formula	symmetry	measured	theory	result
Ni2Te	R-3m	-	r²SCAN	mass density 7.46 g/cm3; ΔE vs. competing phases 13 meV/atom; cohesive energy E_c 3.98 eV/atom; density of states at the Fermi energy 0.60 per eV per atom
NdGdO3	Cmc21	-	r²SCAN	mass density 7.64 g/cm3; ΔE vs. competing phases 30 meV/atom
CdReF6	R-3	-	r²SCAN	mass density 5.87 g/cm3; cohesive energy E_c 4.12 eV/atom
BeB6	Fm-3m	BeB6 (phase not stated): density 2.33 g/cm³ (X-ray density)	GGA-PBE	mass density 2.33 g/cm3; ΔE vs. competing phases 232 meV/atom; cohesive energy E_c 5.70 eV/atom; density of states at the Fermi energy 0.17 per eV per atom